Computed values

MgHgTe2 (Cm) by DFT-r2SCAN -> hole mass (harmonic mean over directions) 0.263 m_e, highest zone-centre vibration of the computed cell 256.7 cm⁻¹
Cl4F2K2Mn (I4/mmm) by rMS-RPBEl (remark: doubtful) -> hole mass (harmonic mean over directions) 2.030 m_e
CdO5SiSn (C2/c) by DFT-PBEsol (remark: doubtful) -> hole mass (harmonic mean over directions) 3.592 m_e
Al3BP3Sb (Amm2) by vdW-DF-cx -> hole mass (harmonic mean over directions) 0.295 m_e
K2NaRhF6 (Fm-3m) by r2SCAN+rVV10 (remark: doubtful) -> hole mass (harmonic mean over directions) 5.967 m_e
AgBiF4 (P4/mmm) by DFT (LDA) (remark: doubtful) -> hole mass (harmonic mean over directions) 4.025 m_e
BaBiLuO6Sr (F-43m) by r2SCAN+D3(BJ) (remark: doubtful) -> hole mass (harmonic mean over directions) 0.912 m_e
Al2Cu2SSe3 (C2) by DFT-r2SCAN -> hole mass (harmonic mean over directions) 0.546 m_e, highest zone-centre vibration of the computed cell 411.4 cm⁻¹, energy of mixing from CuAlSe2 and CuAlS2 in the I-42d structure 4.334 meV/atom
P2SSe2 (C2/m) by r2SCAN+D3(BJ) -> hole mass (harmonic mean over directions) 0.289 m_e
Ba3Hf2S7 (I4/mmm) by DFT-PBEsol -> hole mass (harmonic mean over directions) 0.764 m_e, shear modulus (Hill average) 34.84 GPa, Young's modulus (Hill average) 89.22 GPa, elastic constant C11 145.9 GPa, elastic constant C12 28.17 GPa
F6HfMg (Fm-3m) by TM (remark: doubtful) -> hole mass (harmonic mean over directions) 3.281 m_e
CdMg3SSe2Te (Cm) by DFT-PBEsol (remark: doubtful) -> hole mass (harmonic mean over directions) 0.416 m_e
MgSnN2 (I41/amd) by DFT-PBEsol (remark: doubtful) -> hole mass (harmonic mean over directions) 0.872 m_e
KNaTeBr6 (P312) by MGGAC (remark: doubtful) -> hole mass (harmonic mean over directions) 3.484 m_e
Bi2CsKO5 (P1) by EV93 (remark: doubtful) -> hole mass (harmonic mean over directions) 1.389 m_e
Cd5MgS4SeTe (Cm) by mBEEF (remark: doubtful) -> hole mass (harmonic mean over directions) 0.484 m_e
GeO6Pt2 (C2/m) by LDA+U -> hole mass (harmonic mean over directions) 1.877 m_e
GeMgPb3Te5 (R3m) by DFT-PBEsol -> hole mass (harmonic mean over directions) 0.119 m_e
LuRb2S4Sc (P2/m) by DFT-r2SCAN -> hole mass (harmonic mean over directions) 0.527 m_e
CuPSr (F-43m) by AM05 (remark: doubtful: the gap is so narrow that the bands may be inverted) -> hole mass (harmonic mean over directions) 0.208 m_e
Al3GaAsSb3 (Pmm2) by DFT-PBEsol -> hole mass (harmonic mean over directions) 0.137 m_e, shear modulus (Hill average) 31.34 GPa, Young's modulus (Hill average) 79.34 GPa, highest zone-centre vibration of the computed cell 341.4 cm⁻¹, energy of mixing from Ga4AsSb3 and Al4AsSb3 in the Pmm2 structure 10.96 meV/atom, Poisson's ratio (Hill average) 0.266
N2OScTa (Ima2) by DFT-r2SCAN -> hole mass (harmonic mean over directions) 0.416 m_e
Cu6SnWS8 (F-43m) by DFT-r2SCAN -> hole mass (harmonic mean over directions) 0.498 m_e, highest zone-centre vibration of the computed cell 438.9 cm⁻¹
Ba2CaPb3S6 (C2/m) by DFT-PBEsol -> hole mass (harmonic mean over directions) 0.364 m_e, shear modulus (Hill average) 27.72 GPa, Young's modulus (Hill average) 70.79 GPa, highest zone-centre vibration of the computed cell 242.0 cm⁻¹, energy of mixing from CaPbS2 and BaPbS2 in the R-3m structure 10.94 meV/atom, Poisson's ratio (Hill average) 0.277